First-principles data

## trigonal Al3In2PdY3 (P31m), neutral B at an interstitial site, 27-atom supercell
r2SCAN results
largest host-atom relaxation distance: 0.208 Å

## monoclinic Co7GePtSi3 (Pm), neutral B at an interstitial site, 24-atom simulation cell, with respect to the elemental phases
PBEsol results
formation enthalpy: 0.92 eV

## tetragonal CuTi4Zn (P4/mmm), (110) slab, 8.2 Å thick film
MACE-MPA-0 (machine-learned potential) results
γ_surf: 1.63 J/m²

## monoclinic F11NaVZr2 (C2/m)
HSE12 results
calculated largest energy gap near the Fermi level: 3.905 eV
calculated energy gap between occupied and unoccupied states: 3.905 eV
maximum local spin moment: 2.468 μB

## triclinic ordered Sn0.4375Si0.0625Ge0.5 (P1), neutral Si on the Sn site (site 1 of 7), 32-atom simulation cell, with respect to the elemental phases
LAK results
remark: doubtful: it includes the strain energy of another functional's geometry
formation enthalpy: 0.13 eV

## cubic Al8Fe5 (I-43m), Hf substituting for Al (12-fold site), sublattice concentration 1/16
LAK results
average DOS within approximately ±0.4 eV of the Fermi level: 0.483 states/eV per atom
spin polarization near the Fermi level: -34.63 %
total magnetic moment per cell: 18.88 μB
maximum local spin moment: 2.455 μB

## In3Ga2As5 (C2), (100) surface, 4.7 Å film
PBEsol results
γ_surf: 0.88 J/m²

## hexagonal Al3CuNi2Y3 (P-62m), (10-10) slab, 18.1 Å thick film
vdW-DF3-opt2 results
remark: doubtful: it includes the strain energy of another functional's geometry
γ_surf: 1.70 J/m²